Calculated properties

We ran ωB97X-D3(BJ) on the gas-phase TS for protolytic formation of WO(PH$_2$)F$_3$ from WOF$_4$ and PH$_3$ with release of HF (on the S = 0 spin surface) and found that its imaginary frequency magnitude is 1089 cm^-1 and its Hirshfeld group charge Q of the atoms originating from the first reactant is -0.22 e. We ran ωB97X-D3(BJ) on the transition state of the gas-phase ligand exchange Zr(N(CH3)2)4 + Si2H6 → ZrH(N(CH3)2)3 + CH3N(CH3)SiH2SiH3 (singlet path) and found that its imaginary frequency magnitude is 60 cm^-1, its Zr···Si separation in the additional bonding contact between the reactants is 2.89 angstrom, its Mayer bond order of the additional Zr–Si bond between the two reactants is 0.24, its Zr···H separation in the additional bonding contact between the reactants is 2.65 angstrom, its Mayer bond order of the additional Zr–H bond between the two reactants is 0.13 and its Hirshfeld group charge Q of the atoms originating from the first reactant is 0.14 e. When the transition state of the gas-phase ligand exchange SiH2ClCH3 + BH3 → SiH3Cl + BH2CH3 (singlet path) is calculated with ωB97X-D3(BJ), the imaginary frequency magnitude is 238 cm^-1, the Si···B separation in the additional bonding contact between the reactants is 2.17 angstrom, the Mayer bond order of the additional Si–B bond between the two reactants is 0.38 and the Hirshfeld group charge Q of the atoms originating from the first reactant is 0.17 e. We ran ωB97X-D3(BJ) on the transition state of the gas-phase protolysis Pt(CH3)CpF2 + HF → PtCpF3 + CH4 (singlet path) and found that its imaginary frequency magnitude is 176 cm^-1, its Pt···H separation in the additional bonding contact between the reactants is 2.08 angstrom, its Mayer bond order of the additional Pt–H bond between the two reactants is 0.14 and its Hirshfeld group charge Q of the atoms originating from the first reactant is 0.47 e. We ran ωB97X-D3(BJ) on the activated complex in the gas-phase protolytic reaction HfCl$_4$ + (CH$_3$)$_3$CNH$_2$ → Hf((CH$_3$)$_3$CNH)Cl$_3$ + HCl (on the S = 0 spin surface) and found that its imaginary frequency magnitude is 33 cm^-1 and its Hirshfeld group charge Q of the atoms originating from the first reactant is -0.07 e. We ran ωB97X-D3(BJ) on the abstraction transition state of Nb(CH$_3$)$_3$Cl$_2$(g) + H(g) → Nb(CH$_2$)(CH$_3$)$_2$Cl$_2$(g) + H$_2$(g) (on the doublet potential energy surface) and found that its imaginary frequency magnitude is 1349 cm^-1, its Hirshfeld group charge Q of the atoms originating from the first reactant is -0.01 e and its N$_α$ − N$_β$ on the first reactant fragment is 0.56. When the transition state of the gas-phase reaction Ru(cyclo[CHCHCHCHN])(EtCp) + SiH(OSiH3)3 → RuH(cyclo[CHCHCHCHN]) + Si(OSiH3)3(cyclo[C(CH2CH3)CHCHCHCH]) (singlet path, step 1 of 2; second reactant: a molecular model of a hydride; surface modeled: silica) is calculated with ωB97X-D3(BJ), the imaginary frequency magnitude is 127 cm^-1, the Ru···Si separation in the additional bonding contact between the reactants is 3.05 angstrom, the Mayer bond order of the additional Ru–Si bond between the two reactants is 0.18 and the Hirshfeld group charge Q of the atoms originating from the first reactant is 0.14 e. We ran B3LYP-D4/C-PCM on the second transition state in the aqueous cleavage of the Ga-P bond of GaCl2(H2O)-PH2 (a cluster model of GaP) by HCl (3 further explicit waters, etchant at 1 mol/L, its parts already together, a path on which the metal first binds the new group; at this point: Ga-Cl forms) (remark: the vibrations don't confirm a saddle) and found that its imaginary frequency magnitude is 25 cm^-1. We ran ωB97X-D3(BJ) on the transition state of the gas-phase oxidative addition W(CO)5 + HBr → WHBr(CO)5 (singlet path, step 2 of 2) and found that its imaginary frequency magnitude is 428 cm^-1 and its Hirshfeld group charge Q of the atoms originating from the first reactant is 0.06 e. We ran ωB97X-D3(BJ) on the transition state of the gas-phase silylation Ir(hfac)(CO)2 + SiH4 → Ir(SiH3)(CO)2 + Hhfac (singlet path, step 1 of 2; Hhfac: hexafluoroacetylacetone (enol), hfac: hexafluoroacetylacetonate) and found that its imaginary frequency magnitude is 163 cm^-1, its Ir···H separation in the additional bonding contact between the reactants is 1.90 angstrom, its Mayer bond order of the additional Ir–H bond between the two reactants is 0.22 and its Hirshfeld group charge Q of the atoms originating from the first reactant is -0.02 e. We ran ωB97X-D3(BJ) on TS(NiCl$_2$ + Si$_2$Cl$_6$ → Ni(SiCl$_3$)Cl + SiCl$_4$, gas-phase silylation) (triplet pathway) and found that its imaginary frequency magnitude is 66 cm^-1, its Ni···Cl separation in the additional bonding contact between the reactants is 2.48 angstrom, its Ni···Si separation in the additional bonding contact between the reactants is 2.57 angstrom, its Mayer bond order of the additional Ni–Si bond between the two reactants is 0.29, its Hirshfeld group charge Q of the atoms originating from the first reactant is -0.17 e and its N$_α$ − N$_β$ on the first reactant fragment is 1.68. When the first transition state in the aqueous cleavage of the Si-O bond of Si-OH at a corner of the cage Si4O6, whose other corners bear H (a cluster model of SiO2) by H3PO4 (3 further explicit waters, etchant at 1 mol/L, associative path; at this point: Si-O forms) is calculated with B3LYP-D4/C-PCM, the imaginary frequency magnitude is 106 cm^-1. When the transition state of the gas-phase oxidative addition Cu(acac) + Si2H6 → Cu(SiH3)2(acac) (singlet path; acac: acetylacetonate) is calculated with ωB97X-D3(BJ), the imaginary frequency magnitude is 167 cm^-1 and the Hirshfeld group charge Q of the atoms originating from the first reactant is -0.02 e. We ran ωB97X-D3(BJ) on the transition state of the gas-phase protolysis SnCl2 + CH3C(O)OH → Sn(CH3C(O)O)Cl + HCl (on the S = 0 spin surface) and found that its imaginary frequency magnitude is 108 cm^-1 and its Hirshfeld group charge Q of the atoms originating from the first reactant is 0.13 e. We ran ωB97X-D3(BJ) on the transition state of the gas-phase ligand exchange MoH2(EtCp)2 + Zn(C2H5)2 → MoH(C2H5)(EtCp)2 + ZnH(C2H5) (on the S = 0 spin surface) and found that its imaginary frequency magnitude is 402 cm^-1, its Mo···Zn separation in the additional bonding contact between the reactants is 2.90 angstrom, its Mayer bond order of the additional Mo–Zn bond between the two reactants is 0.23 and its Hirshfeld group charge Q of the atoms originating from the first reactant is 0.31 e. We ran ωB97X-D3(BJ) on the transition state of the gas-phase protolysis WH2Cp2 + PH3 → WH2(PH2)Cp + CpH (step 1 of the 2-step path with 2S+1 = 1) and found that its imaginary frequency magnitude is 332 cm^-1, its W···H separation in the additional bonding contact between the reactants is 1.75 angstrom, its Mayer bond order of the additional W–H bond between the two reactants is 0.54 and its Hirshfeld group charge Q of the atoms originating from the first reactant is 0.10 e. When the TS for the homogeneous vapor-phase exchange of ligands that converts SiBr$_4$ and SiH$_2$Cl$_2$ into SiHBr$_3$ and SiHBrCl$_2$ (on the S = 0 spin surface) is calculated with ωB97X-D3(BJ), the imaginary frequency magnitude is 113 cm^-1, the r(Si–Si) for the extra bond between the two reactant fragments is 3.00 angstrom, the additional inter-reactant Si–Si bond order (Mayer) is 0.14 and the Hirshfeld group charge Q of the atoms originating from the first reactant is 0.09 e. When the SiCl(CH$_3$)$_3$ + CH$_3$ → SiCl(CH$_2$)(CH$_3$)$_2$ + CH$_4$ TS (abstraction, gas phase) (on the doublet potential energy surface) is calculated with ωB97X-D3(BJ), the imaginary frequency magnitude is 1814 cm^-1, the Hirshfeld group charge Q of the atoms originating from the first reactant is 0.00 e and the N$_α$ − N$_β$ on the first reactant fragment is 0.49. When the transition state of the gas-phase protolysis MoHCp(CO)3 + HI → MoHI(CO)3 + CpH (on the S = 0 spin surface) is calculated with ωB97X-D3(BJ), the imaginary frequency magnitude is 66 cm^-1, the Mo···H separation in the additional bonding contact between the reactants is 2.12 angstrom, the Mayer bond order of the additional Mo–H bond between the two reactants is 0.15 and the Hirshfeld group charge Q of the atoms originating from the first reactant is 0.53 e. We ran ωB97X-D3(BJ) on the gas-phase RuCl4 + H2O → RuH(OH)Cl4 oxidative addition transition state (along the triplet reaction coordinate) (remark: spin-contaminated) and found that its imaginary frequency magnitude is 430 cm^-1, its Cl···O separation in the additional bonding contact between the reactants is 2.52 angstrom, its Mayer bond order of the additional Cl–O bond between the two reactants is 0.19, its Hirshfeld group charge Q of the atoms originating from the first reactant is 0.03 e and its N$_α$ − N$_β$ on the first reactant fragment is 2.39. We ran ωB97X-D3(BJ) on the TS for the homogeneous vapor-phase exchange of ligands that converts ZrCl$_4$ and SiF$_4$ into ZrCl$_3$F and SiClF$_3$ (on the S = 0 spin surface) and found that its imaginary frequency magnitude is 83 cm^-1 and its Hirshfeld group charge Q of the atoms originating from the first reactant is 0.14 e. We ran ωB97X-D3(BJ) on the transition state of the gas-phase protolysis Ta((CH3)3CN)(N(CH3)2)3 + N2H4 → Ta((CH3)3CN)(N(CH3)2)2(NH2NH) + HN(CH3)2 (on the S = 0 spin surface) and found that its imaginary frequency magnitude is 1044 cm^-1 and its Hirshfeld group charge Q of the atoms originating from the first reactant is -0.16 e. We ran ωB97X-D3(BJ) on the gas-phase TS for protolytic formation of Si(OH)$_4$ from SiF(OH)$_3$ and H$_2$O with release of HF (on the S = 0 spin surface) and found that its imaginary frequency magnitude is 465 cm^-1 and its Hirshfeld group charge Q of the atoms originating from the first reactant is -0.22 e. We ran ωB97X-D3(BJ) on the gas-phase TS for protolytic formation of Ta(CH$_3$O)$_2$(OH)$_3$ from Ta(CH$_3$O)$_3$(OH)$_2$ and H$_2$O with release of CH$_3$OH (on the S = 0 spin surface) and found that its imaginary frequency magnitude is 864 cm^-1 and its Hirshfeld group charge Q of the atoms originating from the first reactant is 0.01 e. We ran B3LYP-D4/C-PCM on the transition structure of aqueous Ti-O bond scission by water in the TiF$_3$-OTi(OH)$_3$ cluster representing TiO$_2$ (3 further explicit waters, in pure water, hydrolysis; at this point: Ti-O breaks) and found that its imaginary frequency magnitude is 88 cm^-1. When the transition state of the gas-phase ligand exchange Pt(CH3)2(cod) + AlI3 → Pt(CH3)(cod)I + Al(CH3)I2 (singlet path; cod: 1,5-cyclooctadiene) is calculated with ωB97X-D3(BJ), the imaginary frequency magnitude is 54 cm^-1 and the Hirshfeld group charge Q of the atoms originating from the first reactant is 0.29 e. When the transition state of the gas-phase silylation WH2Cp2 + SiHCl3 → WH(SiCl3)Cp2 + H2 (on the S = 0 spin surface) is calculated with ωB97X-D3(BJ), the imaginary frequency magnitude is 493 cm^-1, the H···Si separation in the additional bonding contact between the reactants is 1.96 angstrom, the Mayer bond order of the additional H–Si bond between the two reactants is 0.22 and the Hirshfeld group charge Q of the atoms originating from the first reactant is 0.23 e. When the transition state of the gas-phase ligand exchange Mo(CH2CHCH2)Cp(CO)2 + Al(CH3)2Cl → MoCpCl(CO)2 + Al(CH2CHCH2)(CH3)2 (step 1 of the 2-step path with 2S+1 = 1) is calculated with ωB97X-D3(BJ), the imaginary frequency magnitude is 131 cm^-1 and the Hirshfeld group charge Q of the atoms originating from the first reactant is 0.18 e. We ran ωB97X-D3(BJ) on the transition state of the gas-phase ligand exchange Nb((CH3)3CN)(N(CH3)2)3 + SiH2I2 → Nb((CH3)3CN)(N(CH3)2)2I + SiH2IN(CH3)2 (step 2 of the 2-step path with 2S+1 = 1) and found that its imaginary frequency magnitude is 67 cm^-1 and its Hirshfeld group charge Q of the atoms originating from the first reactant is 0.20 e. When the transition state of the gas-phase silylation IrCl(CO)3 + Si2Cl6 → Ir(SiCl3)(CO)3 + SiCl4 (singlet path, step 2 of 2) is calculated with ωB97X-D3(BJ), the imaginary frequency magnitude is 129 cm^-1, the Ir···Si separation in the additional bonding contact between the reactants is 2.92 angstrom, the Mayer bond order of the additional Ir–Si bond between the two reactants is 0.21, the C–Si bond length for the shorter additional bond between the two reactants is 2.83 angstrom, the MBO(C–Si) for the shorter additional inter-reactant bond is 0.14 and the C···Si separation in the longer of the additional bonds joining the reactants is 2.97 angstrom. We ran ωB97X-D3(BJ) on the activated complex in the gas-phase protolytic reaction Co(CH$_2$CHCH$_2$)(CO)$_3$ + (CH$_3$)$_3$CNH$_2$ → Co((CH$_3$)$_3$CNH)(CO)$_3$ + CH$_3$CHCH$_2$ (on the S = 0 spin surface) and found that its imaginary frequency magnitude is 1409 cm^-1 and its Hirshfeld group charge Q of the atoms originating from the first reactant is -0.06 e. When the gas-phase TS for protolytic formation of AlH(OH)$_2$ from AlH(CH$_3$)(OH) and H$_2$O with release of CH$_4$ (on the S = 0 spin surface) is calculated with ωB97X-D3(BJ), the imaginary frequency magnitude is 1285 cm^-1, the Al···H separation in the additional bonding contact between the reactants is 1.80 angstrom, the Mayer bond order of the additional Al–H bond between the two reactants is 0.15 and the Hirshfeld group charge Q of the atoms originating from the first reactant is -0.04 e.